Computed values

Q: What does HSE06-D3(BJ)//r2SCAN+rVV10 give for the etch step *Hf + *OH + HBr(g) → *Hf-Br + H2O(g) (HBr turning OH into H2O; once the site has reacted with 1 HBr) on a-HfO2 surface, no adsorbates (1.19 nm² cell) (remark: not checked against measurements; one patch of a glass that a learned potential made; the barrier may be largely the molecule's release from another site)?
A: The intrinsic activation energy (relative to the adsorbed reactant) is 1.45 eV, the relative energy of the transition state, with the separated reactants as zero is 0.69 eV and the transition-state energy relative to the adsorbed products is 0.75 eV.

Q: What does RPBE//r2SCAN+rVV10 give for the reaction HfCp2Cl2 → Hf(C5H5)Cl2* + C5H5* (HfCp2Cl2 = dichlorobis(cyclopentadienyl)hafnium) on bare copper(111) (0.88 nm² cell) (remark: r2SCAN+rVV10 missed its lab check on barriers; a higher saddle may lie on the way; crowded by its periodic images; the saddle covers only part of the step)?
A: The E_a from the adsorbed state is 2.42 eV and the transition-state level, with the zero of energy at the separated reactants is 2.83 eV.

Q: What does ωB97M-V//r2SCAN+rVV10 give for the reaction N-H* + SiMe2(tBu)(NMe2) → N-SiMe2(tBu)* + HNMe2 (SiMe2(tBu)(NMe2) = (tert-butyl)(dimethylamino)dimethylsilane) on a-Si3N4 with 4.3 NH2/nm² and 4.3 NH/nm² (1.16 nm² cell) (remark: r2SCAN+rVV10 missed its lab check on barriers; its edge-sharing tetrahedra may be unusually reactive; one patch of a glass that a learned potential made; the slab has a lower form)?
A: The E_a from the adsorbed state is 1.64 eV and the transition-state level, with the zero of energy at the separated reactants is 0.83 eV.

Task: estimate the r2SCAN+rVV10 result for the etch step Br2(g) → Br (on 1 O and 2 Sr) + Br (on 2 Sr) (Br2 breaking its Br-Br bond) on pristine tetragonal SrTiO3(001) with SrO termination (1.21 nm² cell) (remark: not checked against measurements).
Answer: E_a from the initial state of the path 0.00 eV, relative energy of the transition state, with the separated reactants as zero -1.79 eV, energy barrier for the back reaction 0.10 eV and effective barrier, defined as the largest rise from any state to a later state 0.00 eV

Task: estimate the ωB97M-V//r2SCAN+rVV10 result for the etch step (*Ge)(*Si)(*SiH)SiF + HF(g) + H2O(g) → (*Ge)(*SiH)SiF2 + *SiH + H2O(g) (HF breaking the Si-Si back bond, with H2O as the proton's relay; Ge in place of one of the site's Si neighbours) on Si(100)-(2×1), with one H on each dimer atom (1.18 nm² cell) (remark: r2SCAN+rVV10 missed its lab check on barriers; a higher saddle may lie on the way; the saddle covers only a later part of the step).
Answer: intrinsic activation energy (relative to the adsorbed reactant) 1.40 eV and relative energy of the transition state, with the separated reactants as zero 0.56 eV

Task: estimate the PBE0-D3(BJ) on r2SCAN+rVV10 geometries result for the reaction C=C + H2O → C(OH)-CH of one molecule with one C=C bond in hydrogenated amorphous carbon (a-C:H) with 36% H (modelled as C96H54) (at the bond with the lowest transition state found) (remark: barely checked against measurements; the glass is a bond-switching model; probably about 0.2 eV too low, to judge by coupled cluster on molecules).
Answer: E_TS − E(lowest state of the molecule beside the bond) 2.00 eV

Q: What does optB88-vdW//r2SCAN+rVV10 give for the reaction [C2H3O2]* + Mo(C6H6)2 → [C2H3O2]Mo(C6H6)* + C6H6 at a full inhibitor layer of acetic acid (bound by AcOH + OH* → C2H3O2* + H2O; 5.4 per nm²), less one molecule per cell, on amorphous Al2O3 with 7.2 OH per nm² (1.11 nm² cell) (remark: not checked against measurements; a lower path may exist; from a constrained structure, not a true saddle; one patch of a glass that a learned potential made; the constraint may raise the top; the reference layer relaxed to a lower form; the slab has a lower form; the true top may be higher)?
A: The E_a from the adsorbed state is 2.33 eV.

Q: What does r2SCAN+rVV10 give for the reaction Hf-O-H* + InMe3 → Hf-O-InMe2* + CH4 (next cycle's ligand exchange; following O-H* + HfCl4 → O-HfCl3* + HCl and then O-HfCl3* + H2O → O-HfCl2(OH)* + HCl and then O-HfCl2(OH)* + H2O → O-HfCl(OH)2* + HCl and then O-HfCl(OH)2* + H2O → O-Hf(OH)3* + HCl; the grafted Hf is bonded to one O and one OH of the surface) on α-cristobalite SiO2(101) with 4.9 single silanols per nm² (1.63 nm² cell) (remark: this method missed its lab check on barriers)?
A: The activation barrier from the adsorbed state is 0.63 eV, the ΔE‡ measured from the infinitely separated reactants is -0.32 eV, the energy barrier of the reverse surface reaction, from adsorbed products is 1.40 eV and the overall kinetic barrier for reaction and desorption (largest cumulative climb between any state and a later one) is 0.63 eV.

Task: estimate the HSE06-D3(BJ)//r2SCAN+rVV10 with a ωB97M-V cluster correction result for the etch step (*Ge)(*GeH)(*Si)SiF + HF(g) → (*Ge)(*GeH)SiF2 + *SiH (HF breaking the Si-Si back bond) on (2×1)-reconstructed Si0.5Ge0.5(100) surface with each dimer atom terminated by one hydrogen atom (at the Si that starts bonded to F at 1.61, Si at 2.36, Ge at 2.40 and Ge at 2.46 Å, whose 2.36 Å bond breaks, 1.22 nm² cell) (remark: r2SCAN+rVV10 missed its lab check on barriers; one random arrangement of the alloy).
Answer: energy barrier from the adsorbed reactants to the transition state 1.80 eV, transition-state energy minus the sum of the isolated reactant energies 1.45 eV and energy barrier for the reverse reaction 2.43 eV

Task: estimate the PBE0-D3(BJ) on r2SCAN+rVV10 geometries result for the reaction Na-O + H2O → Na-OH + H-O of one molecule with one Na-O bond in amorphous Na2Si2O5 (at one 2.48 Å bond picked for a low transition state, with the attacked Na bonded to 4 O, and the leaving O to 1 Si and 3 Na at angles of 96°, 120° and 121° to the bond) (remark: barely checked against measurements; a learned potential made the glass; other bonds change too; probably about 0.2 eV too low, to judge by coupled cluster on molecules; the search is unsure in glasses with a metal; leaves out any barrier to the bond's final parting).
Answer: E_TS − E(lowest state of the molecule beside the bond) 0.55 eV

Task: estimate the r2SCAN+rVV10 result for the reaction WCl4* → WCl3* + Cl* (further dissociation; following WCl5 → WCl4* + Cl*; the grafted W is bonded to four W of the surface) on clean (110) surface of W (1.13 nm² cell) (remark: not checked against measurements).
Answer: E_act 0.00 eV

Task: estimate the r2SCAN+rVV10 result for the reaction Hf(NMe2)4 → Hf(NMe2)3* + NMe2* (Hf(NMe2)4 = tetrakis(dimethylamido)hafnium) on Ru(0001)-(2×2)-O (0.25 ML, hcp sites) (1.01 nm² cell) (remark: this method missed its lab check on barriers; crowded by its periodic images; the saddle may be that of another motion).
Answer: E_a from the adsorbed state 0.40 eV and transition-state level, with the zero of energy at the separated reactants -2.82 eV

Task: estimate the r2SCAN+rVV10 result for the reaction Cl(g) + H* → HCl(g) (abstraction by a radical) at a surface Ge atom on H-covered Ge(111) (1.25 nm² cell) (remark: this method missed its lab check on barriers).
Answer: activation barrier from the adsorbed state 0.39 eV, ΔE‡ measured from the infinitely separated reactants -1.24 eV and energy barrier of the reverse surface reaction, from adsorbed products 0.42 eV

Q: What does r2SCAN+rVV10 give for the reaction Cl* + H* → HCl(g) (recombinative desorption) at neighbouring atoms of two dimers in one row (Si-Cl and Si-H) on otherwise clean 2×1-reconstructed Si(001) with the first atom's dimer partner replaced by one Sn atom (2.36 nm² cell) (remark: this method missed its lab check on barriers; no saddle was found)?
A: The E_act is 2.73 eV.

Q: What does r2SCAN+rVV10 give for the reaction O-H* + HfCl4 → O-HfCl3* + HCl on amorphous TiO2 with 4.1 OH per nm² (1.46 nm² cell) (remark: this method missed its lab check on barriers; one patch of a glass that a learned potential made)?
A: The E_a from the adsorbed state is 0.64 eV and the transition-state level, with the zero of energy at the separated reactants is -1.47 eV.

Task: estimate the RPBE//r2SCAN+rVV10 result for the ligand transfer F* + BCl3 → Cl* + BFCl2, which hands Cl to a top In atom (originally bonded to 6 F) on InF3 (01-12) surface (1.17 nm² cell) (remark: r2SCAN+rVV10 missed its lab check on barriers; a lower path may exist; the saddle may be that of another motion).
Answer: intrinsic activation energy (relative to the adsorbed reactant) 0.03 eV, relative energy of the transition state, with the separated reactants as zero 0.36 eV, barrier for the reverse step, starting from an intermediate 0.88 eV and overall barrier height with desorption, max(E_j − E_i) for state j after state i 0.36 eV

Q: What does HSE06-D3(BJ)//r2SCAN+rVV10 give for the reaction PH3(g) → PH2* + H* (dissociative adsorption; PH2 goes to the Si atom and H to the C atom) at an atom of a step's edge and a top atom bonded to it (bare Si and bare C) on stepped (000-1) surface of 4H-SiC (bilayer step height), all other surface sites capped by H (2.62 nm² cell) (remark: r2SCAN+rVV10 missed its lab check on barriers)?
A: The activation barrier from the adsorbed state is 0.63 eV, the ΔE‡ measured from the infinitely separated reactants is -0.37 eV and the activation energy for the back reaction is 2.75 eV.

Task: estimate the rev-vdW-DF2//r2SCAN+rVV10 result for the reaction [C6H4N3]* + MoCl5 → Cl* + [C6H4N3]MoCl4* at a full inhibitor layer of benzotriazole (bound by benzotriazole → C6H4N3* + ½ H2; 5.0 per nm²) on bare TiN(100) (1.78 nm² cell) (remark: not checked against measurements; a structure isn't fully relaxed; from a constrained structure, not a true saddle; its electronic state is in doubt; the adsorbed precursor is ionized, so this holds only at about one per cell).
Answer: E_a from the adsorbed state 6.58 eV

Q: What does RPBE//r2SCAN+rVV10 give for the reaction SiMe3(NMe2) → SiMe3* + NMe2* (dissociative adsorption) on bare bixbyite In2O3(111) (1.78 nm² cell) (remark: r2SCAN+rVV10 missed its lab check on barriers)?
A: The activation barrier from the adsorbed state is 0.92 eV, the ΔE‡ measured from the infinitely separated reactants is 1.27 eV, the activation energy for the back reaction is 1.47 eV and the energetic span of the reaction path (largest rise from any state to a later one) is 1.27 eV.

Q: What does ωB97M-V//r2SCAN+rVV10 give for the reaction Si3H8(g) + H* → SiH3* + Si2H6(g) (exchange with a surface group; the two bonds swap partners) at a surface Ge atom on H/Ge(111) (1.25 nm² cell) (remark: not checked against measurements)?
A: The activation barrier from the adsorbed state is 2.45 eV, the ΔE‡ measured from the infinitely separated reactants is 2.04 eV, the energy barrier of the reverse surface reaction, from adsorbed products is 2.74 eV and the overall kinetic barrier for reaction and desorption (largest cumulative climb between any state and a later one) is 2.45 eV.

Q: What does rev-vdW-DF2//r2SCAN+rVV10 give for the reaction AlCl3(g) → AlCl2* + Cl* (dissociative adsorption; AlCl2 goes to the N atom and Cl to the Al atom) at two bonded surface atoms (bare Al and bare N) on clean AlN(10-10) (1.23 nm² cell) (remark: r2SCAN+rVV10 missed its lab check on barriers)?
A: The activation barrier from the adsorbed state is 0.24 eV, the ΔE‡ measured from the infinitely separated reactants is -3.73 eV and the activation energy for the back reaction is 0.34 eV.

Q: What does rev-vdW-DF2//r2SCAN+rVV10 give for the reaction Al (adatom) + Si (top layer) → Al (top layer) + Si (adatom) (an adatom's exchange into the top layer) on clean Si(001)-2x1 with its in-plane lattice constant changed by −1.5% (2.29 nm² cell) (remark: not checked against measurements; a lower path may exist)?
A: The E_act is 1.49 eV and the reverse barrier relative to an intermediate state is 1.05 eV.

Q: What does RPBE//r2SCAN+rVV10 give for the reaction Si2H6(g) → Si2H5* + H* (dissociative adsorption; Si2H5 goes to the P atom and H to the Si atom) at the two atoms of one dimer (bare Si and bare P) on clean Si(001)-2×1 (2.36 nm² cell) (remark: r2SCAN+rVV10 missed its lab check on barriers)?
A: The activation barrier from the adsorbed state is 0.45 eV, the ΔE‡ measured from the infinitely separated reactants is 0.57 eV, the activation energy for the back reaction is 1.43 eV and the energetic span of the reaction path (largest rise from any state to a later one) is 0.57 eV.

Q: What does rev-vdW-DF2//r2SCAN+rVV10 give for the ligand transfer O* + Htfac → O-H* + tfac* (tfac = trifluoroacetylacetonate), which hands tfac to a top Zn atom (originally bonded to 3 O) on ZnO(10-10) (wurtzite, P6_3mc, bare surface) (1.34 nm² cell) (remark: not checked against measurements; a higher saddle may lie on the way; a lower path may exist; the saddle covers only a later part of the step; the saddle may be that of another motion)?
A: The E_a from the initial state of the path is 0.08 eV, the relative energy of the transition state, with the separated reactants as zero is -1.36 eV and the effective barrier, defined as the largest rise from any state to a later state is 0.08 eV.

Q: What does rev-vdW-DF2//r2SCAN+rVV10 give for the reaction GaCl3(g) → GaCl2* + Cl* (dissociative adsorption; GaCl2 goes to the Ga atom and Cl to the As atom) at a threefold atom at the trench's edge and the dimer atom that it bears (bare Ga and bare As) on GaAs(001)-β2(2×4), clean (2.55 nm² cell) (remark: r2SCAN+rVV10 missed its lab check on barriers; one fragment hasn't reached its own site)?
A: The activation barrier from the adsorbed state is 1.49 eV and the ΔE‡ measured from the infinitely separated reactants is 0.08 eV.

Q: What does RPBE//r2SCAN+rVV10 give for the reaction O-GaMe2* + H2O → O-GaMe(OH)* + CH4 (co-reactant's ligand exchange; following O-H* + GaMe3 → O-GaMe2* + CH4; the grafted Ga is bonded to two O of the surface) on amorphous InGaZnO4 with an areal OH density of 6.9 groups/nm² (1.16 nm² cell) (remark: r2SCAN+rVV10 missed its lab check on barriers; a lower path may exist; one patch of a glass that a learned potential made; other bonds change too; the barrier may be largely the molecule's release from another site)?
A: The activation barrier from the adsorbed state is 1.32 eV, the ΔE‡ measured from the infinitely separated reactants is 1.12 eV and the energy barrier of the reverse surface reaction, from adsorbed products is 1.54 eV.

Task: estimate the RPBE//r2SCAN+rVV10 result for the etch step *GaF + *N + HF(g) + H2O(g) → *GaF-F + *N-H + H2O(g) (HF splitting its H-F bond over GaF and N, with H2O as the proton's relay) on GaN(10-10), with one F on each top Ga and one H on each top N (0.99 nm² cell) (remark: not checked against measurements).
Answer: intrinsic activation energy (relative to the adsorbed reactant) 3.00 eV, relative energy of the transition state, with the separated reactants as zero 2.43 eV and transition-state energy relative to the adsorbed products 0.23 eV

Q: What does rev-vdW-DF2 on r2SCAN+rVV10 geometries give for the reaction Si-N + NH3 → Si-NH2 + H-N of one molecule with one Si-N bond in amorphous Hf2Si2O5N2 network (at one 1.69 Å bond picked as typical, with the attacked Si bonded to 2 O and 2 N, and the leaving N to 3 Si at angles of 120° and 151° to the bond) (remark: barely checked against measurements; a learned potential made the glass; other bonds change too; probably about 0.2 eV too low, to judge by coupled cluster on molecules; the search is unsure in glasses with a metal; includes the molecule's move from another atom, where it may react more easily; the attacked bond doesn't fully break)?
A: The E_TS − E(lowest state of the molecule beside the bond) is 3.56 eV.

Task: estimate the optB88-vdW//r2SCAN+rVV10 result for the reaction O-H* + Mo(NtBu)2(NMe2)2 → O-Mo(NtBu)(NHtBu)(NMe2)2* (Mo(NtBu)2(NMe2)2 = bis(tert-butylimido)bis(dimethylamido)molybdenum) on hydroxylated m-ZrO2(-111) with 4.5 bridging OH/nm² (1.33 nm² cell) (remark: r2SCAN+rVV10 missed its lab check on barriers; includes a rearrangement of the surface).
Answer: E_a from the adsorbed state 0.29 eV